According to r²SCAN, Mg2Ir5InB2 in P4/mbm has a formation energy from the elements of -0.47 eV atom⁻¹. According to r2SCAN+rVV10, Cs3GaSe3 in P21/c has a DOS effective mass m_d* of the conduction band of 0.32 m_0, an effective density of states in the conduction band at 300 K of 4.5e+18 cm^-3, a spacing of the two lowest CBs of 0.13 eV, a hole mass of 6.6 m_0, an effective hole mass for density of states calculations of 10 m_0 and a hole effective density of states (Nv) at 300 K of 8.2e+20 cm^-3. At the r2SCAN shifted to the HSE06 gap + spin-orbit coupling level, Rb3Mg2I2Br5 in I4/mmm shows a direct absorption edge (α = 1 μm⁻¹) of 4.10 eV, a calculated offset of the absorption onset above the band gap of 0.23 eV, a direct absorption edge (α = 10 μm⁻¹) of 5.83 eV, an absorption coefficient at 589 nm from direct transitions of 0.00 per μm and a theoretical maximum power conversion efficiency of a 0.5 μm thick solar cell from direct absorption of 0.0 %. At the r²SCAN level, LaPt2Ga2 in P4/nmm shows a L* value of 77, a redness (a*) of 4, a b* of 5 and a CIELAB chroma of 7. According to r²SCAN, La2Pd6Ge in C2/m has a B_0 of 122 GPa. According to r²SCAN, Y4CO2N in I4/mmm has a reflectance trough wavelength of 750 nm and a reflectance at the dip minimum of 22 %. At the r2SCAN + spin-orbit coupling level, Cd(SeH)Br in C2/m shows a hole-band spin splitting of 0.00 meV, a valence-band linear Rashba/Dresselhaus spin-splitting coefficient of 0.00 eV Å, a SOC-induced conduction-band spin splitting of 0.00 meV and a spin-splitting strength α in the conduction band of 0.00 eV Å. At the r²SCAN level, La5Ag2Au in I4/mcm shows a lanthanum 5d occupation number per atom of 2.3, a DOS-weighted average of E − E_F over occupied La 5d states of -1.33 eV, a lanthanum 4f occupation number per atom of 0.1, a DOS-weighted average of E − E_F over occupied La 4f states of -1.30 eV, a silver 4d occupation number per atom of 9.7 and a DOS-weighted average of E − E_F over occupied Ag 4d states of -5.22 eV.